{"compound": "MgSeO4(100)", "space_group": "#82", "system": "10.8 Å film", "method": "r²SCAN", "E_vac − E_CBM [eV]": 4.56}